{"formula": "rhombohedral BaTiO3", "case": "+2% (0001) biaxial strain", "xc": "WC", "energy relative to the unstrained structure [meV atom⁻¹]": 10.44, "mean in-plane stress (negative in compression) [GPa]": 6.211}
{"formula": "In3AlSb4", "sg": "Cm", "case": "+2% biaxial strain in the (010) plane", "xc": "PBEsol", "energy relative to the unstrained structure [meV atom⁻¹]": 6.707, "mean in-plane stress (negative in compression) [GPa]": 1.641}
{"formula": "wurtzite AlN", "case": "ε_[11-20] = +2%, uniaxial", "xc": "r2SCAN", "energy relative to the unstrained structure [meV atom⁻¹]": 4.311, "uniaxial tensile stress (negative in compression) [GPa]": 6.670}
{"formula": "double perovskite LiLa2TaO6", "case": "+2% biaxial strain parallel to (001), zero out-of-plane strain", "xc": "PBEsol", "energy relative to the unstrained structure [meV atom⁻¹]": 6.484, "mean in-plane stress (negative in compression) [GPa]": 4.273}
{"formula": "RuNiSi2", "sg": "P2_1", "case": "ε_[001] = +1.6%, uniaxial", "xc": "PBEsol", "energy relative to the unstrained structure [meV atom⁻¹]": 2.213, "uniaxial tensile stress (negative in compression) [GPa]": 3.756}
{"formula": "Mo3P", "sg": "I-42m", "case": "under uniaxial strain of +1.6% in the [100] direction, other dimensions fixed", "xc": "MACE-MPA-0 (machine-learned potential)", "energy relative to the unstrained structure [meV atom⁻¹]": 3.337, "uniaxial tensile stress (negative in compression) [GPa]": 4.526}
{"formula": "RuIr2NbO8", "sg": "Cmm2", "case": "ε_[001] = -0.8%, uniaxial", "xc": "MACE-MPA-0 (machine-learned potential)", "energy relative to the unstrained structure [meV atom⁻¹]": 0.398, "uniaxial tensile stress (negative in compression) [GPa]": -1.369}
{"formula": "ordered Ba0.5Sr0.5TiO3", "sg": "P4/mmm", "case": "ε_[100] = -1.2%, uniaxial", "xc": "RPBE", "energy relative to the unstrained structure [meV atom⁻¹]": 1.573, "uniaxial tensile stress (negative in compression) [GPa]": -3.293}
{"formula": "CdPbO2", "case": "atomically thin sheet, biaxially strained in plane by -1%", "xc": "SevenNet-0+D3(BJ) (machine-learned potential)", "energy relative to the unstrained structure [meV atom⁻¹]": 1.330, "avg. in-plane σ_2D (tension > 0) [N/m]": -0.486}
{"formula": "AgI", "sg": "Fm-3m", "case": "+1.6% (001) biaxial strain", "xc": "GFN1-xTB (tight binding)", "energy relative to the unstrained structure [meV atom⁻¹]": 4.513, "mean in-plane stress (negative in compression) [GPa]": 1.485}
{"formula": "h-BN", "sg": "P63/mmc", "case": "+1.5% biaxial strain in the (0001) plane, other dimensions held", "xc": "r²SCAN+rVV10", "energy relative to the unstrained structure [meV atom⁻¹]": 13.22, "mean in-plane stress (negative in compression) [GPa]": 15.81}
{"formula": "ordered Mg0.5Cd0.5S", "sg": "P3m1", "case": "ε_[11-20] = -2%, uniaxial", "xc": "PBEsol", "energy relative to the unstrained structure [meV atom⁻¹]": 1.575, "uniaxial tensile stress (negative in compression) [GPa]": -1.014}
{"formula": "ZrS2", "sg": "Pca2_1", "case": "ε_[100] = +0.75%, uniaxial", "xc": "PET-OMAD-S (machine-learned potential)", "energy relative to the unstrained structure [meV atom⁻¹]": 0.441, "uniaxial tensile stress (negative in compression) [GPa]": 0.983}
{"formula": "1T-SnSe2", "case": "ε_[1-100] = -0.75%, uniaxial", "xc": "LDA", "energy relative to the unstrained structure [meV atom⁻¹]": 0.426, "uniaxial tensile stress (negative in compression) [GPa]": -0.700}
{"formula": "Zr2NiAuIn", "sg": "Cmmm", "case": "shear strain of +2.4% between the [001] and [010] directions", "xc": "PET-OMat-S (machine-learned potential)", "energy relative to the unstrained structure [meV atom⁻¹]": 2.107, "shear component of the stress tensor [GPa]": 1.473}
{"formula": "W2MoO9", "sg": "Cmmm", "case": "+1% (001) biaxial strain", "xc": "PBEsol", "energy relative to the unstrained structure [meV atom⁻¹]": 3.866, "mean in-plane stress (negative in compression) [GPa]": 4.446}